First-principles data

Compound & Symmetry & System & Theory & Remark & Cell volume per atom [A^3/atom] \\
\hline
SrMgZnGa$_2$ & I$\bar{4}$m2 & 2 GPa & r²SCAN+D3(BJ) & - & 20.7 \\
TiCrNiAl & F$\bar{4}$3m & - & AM05 & - & 12.7 \\
Na2ThBr2I4 & C2/m & - & r²SCAN+D3(BJ)-ATM+SOC & doubtful: it relaxed to a cell whose proportions differ from the given one's by over 8% & 41.2 \\
SrZrP$_2$O$_8$ & P$\bar{3}$ & - & HISS+SOC & - & 14.0 \\